Computed values

An H atom (no metal; nearest O at 2.91 and 3.33 Å; H at 0.747 Å) at an O vacancy with two H 3.0 Å away (charge +1; as H2; the missing O was bonded to 1 Ga and 2 Zn; the metals nearest to the vacant site are Ga at 1.8 Å, Zn at 2.6 Å, Zn at 2.8 Å, In at 3.1 Å and Ga at 3.7 Å) in a-InGaZnO4 (low density, 4.75 g/cc) was studied in r2SCAN meta-GGA (remark: a learned potential made the glass; the structure isn't a minimum in HSE06; this form is never the stable one in HSE06), where its s-channel spin population in the atom's projector augmented-wave sphere equals 0.001 electrons.